1. La₅Sb₃(101̄2) slab in P6₃/mcm: r²SCAN+rVV10 E_vac − E_F 3.01 eV
2. Mn₁₆O₃₁Cl in Fmm2: r²SCAN+U ΔE_f -1.77 eV per atom